Simulation summary

r²SCAN+rVV10 + SOC run on O on B's site in free-standing monolayer h-BN (remark: the same atoms are lower as another defect; such values missed their lab check) finished: E(1+/0) - E_VBM = -0.24 eV, ε(+1/0) vs. vacuum = -6.28 eV, E(0/1−) - E_VBM = 3.06 eV, ε(0/-1) vs. vacuum = -2.98 eV
HSE run on diamond cubic Si, Zn_Si center, lowest-energy configuration for each charge state finished: ΔV_rel (q = -1, EF = EV) = 2.9 Å^3, Ω_rel for q = -1 with EF at the conduction-band minimum = 5.7 Å^3, dE_f/dε_∥ ((001) biaxial strain, tension positive, charge state -1, EF = E_VBM) = -22 meV/%, dE_f/dε for uniaxial stress ∥ [110] (ε > 0 in tension, q = -1, EF = E_VBM, min. over orientations) = -36 meV/%, maximum strain derivative of the defect formation energy over orientations, uniaxial tension along [110], charge state -1, Fermi level at the VBM = 16 meV/%